First-principles data

As₂Te₃ (C2/m, #12), two-dimensional (2D) nanosheet, 3 layers; DFT-HSE06 (remark: doubtful: the step to a band edge, which was taken from another method's bands, may not hold here); electron affinity 4.2 eV
B4AlAs5 (Imm2); PET-OMAD-S (machine-learned potential); volume 15 Å³/atom
γ-HMnO2 (P21/c), Cl substituting for O (3-fold site), 1 in 16; DFT (LDA) (remark: doubtful: it includes the strain energy of another functional's geometry); substitution energy 3.6 eV
Si₇Ge (P4̄3m, #215); DFT-PBE; density 2.675 g/cm³; mean distance to the nearest neighbour 2.380 Å; lattice constant a 5.508 Å; mean distance from Si to its 4 nearest neighbours 2.381 Å; mean distance from Ge to its 4 nearest neighbours 2.415 Å